Computed values

With WC, we obtain for Rb8SeSTe2 (P2/m) a mixing enthalpy with respect to R-3m Rb4SeTe and R-3m Rb4STe of 0.673 meV/atom.